[rev-vdW-DF2] the reaction Hf(NH2)Cl3* → HfCl3* + NH2* on Hf/N-terminated HfN(100) (remark: the program warned about an electronic state): TS Hf···N distance (bond cleavage) = 3.26 Å, magnitude of the TS imaginary frequency with the slab atoms held fixed = 126 1/cm, net Bader charge of the adsorbate at the transition state = -1.15 e, ΔE_ZPE‡ for the forward reaction = -0.02 eV